Simulation summary

Within r²SCAN, C2 N2 S2 Sr1 (space group C2/c, no. 15) is found to have a Frohlich mass (hole) of 2.1 m_e and an electron Fröhlich mass of 2.0 m_e.